r2SCAN+D3(BJ)-ATM gives silver scandium chloride (Ag3ScCl6) in R-3, rhombohedral (remark: doubtful) a directionally averaged hole effective mass (harmonic mean) of 1.136 m0.
DFT-HSE06 predicts that Zr4AsO2S in P-6m2, hexagonal has a N(E) within ~0.2 eV of EF of 0.551 states/eV per atom.
DFT-PBEsol gives tin monosulfide in Pnma, orthorhombic (-1.2% uniaxial deformation along [001]) a strain energy of 0.366 meV per atom and a uniaxial tensile stress (negative in compression) of -0.343 GPa.
DFT-PBEsol predicts that titanium rhodium nickel boride (TiRh2NiB) in P4/mmm, tetragonal has a N(E) within ~0.2 eV of EF of 1.206 states/eV per atom, a spin polarization near EF of 42.88 %, a second-order elastic constant C11 of 413.4 GPa, a second-order elastic constant C12 of 162.9 GPa, a second-order elastic constant C13 of 127.8 GPa and a second-order elastic constant C33 of 384.7 GPa.
DFT-PBEsol predicts that Cu2Al2SeSTe2 in C2 has a formation enthalpy of -0.46 eV per atom.
DFT-PBEsol predicts that potassium hexafluoroiridate(V) in R-3m, rhombohedral has a second-order elastic constant C44 of 5.87 GPa, a maximum atom-resolved spin moment of 0.989 μ_B, a Poisson's ratio (Voigt–Reuss–Hill average) of 0.332, an aggregate compressional wave velocity VP of 2.322 km/s, a transverse sound velocity vt of the polycrystalline aggregate of 1.166 km/s and a ΘD (elastic) of 156.3 K.
DFT-r2SCAN gives the V-W-Cr compound V4WCr in P4/mmm, tetragonal (remark: without LO-TO splitting) a highest phonon wavenumber at q = 0 (without LO–TO splitting) of 299 cm^-1.
DFT-r2SCAN gives the Pd-Cu-Zn compound Pd2CuZn in Cmmm, orthorhombic a N(E) within ~0.4 eV of EF of 0.223 states/eV per atom and a maximum phonon frequency at Γ (simulation cell) of 226.1 cm^-1.
DFT (LDA) predicts that rock-salt sodium bromide in Fm-3m, cubic (at 1.5 gigapascals) has a calculated electronic band gap of 4.24 eV. Experimentally, NaBr (rock-salt, Fm-3m) at ambient pressure has a band gap of 7.5 eV (approximate).
optB88-vdW predicts that the Hf-Nb compound HfNb4 in C2/m, monoclinic has a volume of 18.7 Å^3/atom.
DFT-PBEsol predicts that ordered Ba0.75Ca0.25 in I4/mmm, tetragonal (in the Ba3Sr lattice) (remark: doubtful) has a phonon resistivity ρph perpendicular to c at T = 300 K of 113.7 μΩ·cm, a c-axis resistivity due to electron-phonon scattering at 300 K of 107.3 μΩ·cm, an EPC constant λ of 0.389 and an electronic mean free path at T = 300 K of 3.836 nm.
DFT-HSE06 gives barium tin oxide (Ba2Sn3O8) in C2/m, monoclinic (ε_biax = +0.75% in the (001) plane) a longest Sn–X distance (X = first-shell neighbor) of 2.210 Å and an out-of-plane strain ε⊥ for the (001) orientation of -0.752 %.